When In2AlSb2As(100) surface (Imm2) (6.6 Å thick film) is calculated with HSE06, the calculated band gap is 0.6 eV.
When the (001) surface of moganite (SiO2) (C2/c) (13.7 Å film) is calculated with LDA, the electron affinity is 5.0 eV. In the lab, SiO2 (amorphous) shows an electron affinity of 0.9 eV (300 K, approximate).
When a Hf-on-Ta substitution (Hf_Ta) (site 2 of 2) in Ti2NbTa2C5 (R3m) (16.7% Hf doping) is calculated with PBEsol, the lattice constant a is 3.116 Å, the lattice constant c is 38.01 Å, the mean distance from the doped site to its 6 nearest neighbours is 2.240 Å and the change in volume per atom is 0.685 %.
We ran r2SCAN on CaPd2Ge2(100) surface (I4/mmm) (8.5 Å thick film) and found that its surface energy is 1.1 J/m2.